Formula & Symmetry & System & Theory & Remark & Formation energy [eV] \\
\hline
tetragonal Zr2Fe & - & neutral vacant Fe site (VFe), Fe-rich case, periodic cell with 24 atoms & r2SCAN+rVV10 & doubtful: it includes the strain energy of another functional's geometry & 1.15 \\
KInTe2 & I4/mcm & neutral K-on-In antisite, 32-atom cell, from the pure elements & r2SCAN & - & 1.48 \\
half-Heusler YPdSb & - & neutral vacant Sb site (VSb), supercell size: 24 atoms, reference: pure elements & rVV10 & doubtful: it includes the strain energy of another functional's geometry & 3.67 \\
Hf2S3Se & P3m1 & neutral S-on-Se antisite, 24-atom cell, from the pure elements & MACE-MPA-0 (machine-learned potential) & doubtful: it includes the strain energy of another functional's geometry & -0.29 \\
Mo4S2Se3Te3 & P3m1 & neutral vacant Te site (VTe) (site 1 of 3), supercell size: 36 atoms, reference: pure elements & r2SCAN+rVV10 & - & 2.01 \\
yttrium scandium aluminum nitride (Y2ScAlN4) & P2/m & neutral vacant N site (VN) (next to 1 Al, 2 Sc and 3 Y), supercell size: 32 atoms, reference: pure elements & MACE-MPA-0 (machine-learned potential) & - & 2.90 \\
Ba & Im-3m & neutral vacancy (VBa), supercell size: 32 atoms, reference: pure elements & PBEsol & - & 1.16 \\
SnGeO4 & Pnc2 & neutral Ge on the Sn site (GeSn), supercell size: 24 atoms, reference: pure elements & PBEsol & - & 0.21 \\
Te11Se & P1 & neutral vacant Te site (VTe) (site 4 of 6), Te-rich case, periodic cell with 36 atoms & r2SCAN & doubtful: it includes the strain energy of another functional's geometry & 0.81 \\
lead tin selenide (Pb2SnSe3) & P-3m1 & neutral vacant Sn site (VSn), supercell size: 24 atoms, reference: pure elements & LAK & doubtful: it includes the strain energy of another functional's geometry & 1.08 \\
SnBiSbTe4 & C2/m & neutral Te on the Sn site (TeSn), supercell size: 42 atoms, reference: pure elements & LDA & doubtful: it includes the strain energy of another functional's geometry & 1.13 \\
Na2SeO3 & P321 & neutral Se vacancy, 36-atom cell, from the pure elements & MACE-MPA-0 (machine-learned potential) & - & 7.20 \\
tetragonal YC2 & I4/mmm & neutral vacant C site (VC), C-rich case, periodic cell with 24 atoms & r2SCAN & - & 0.65 \\
alpha-Si3N4 & P31c & neutral Si interstitial, 28-atom cell, Si-rich & r2SCAN & doubtful: it includes the strain energy of another functional's geometry & 6.36 \\
tantalum niobium tungsten selenide (TaNbW2Se8) & Pmm2 & neutral Nb on the W site (NbW) (site 2 of 2), supercell size: 24 atoms, reference: pure elements & rev-vdW-DF2 & - & -0.99 \\
titanium niobium nitride (Ti5NbN6) & C2/m & neutral Nb on the Ti site (NbTi) (site 1 of 3), supercell size: 36 atoms, reference: pure elements & MACE-MPA-0 (machine-learned potential) & - & 1.59 \\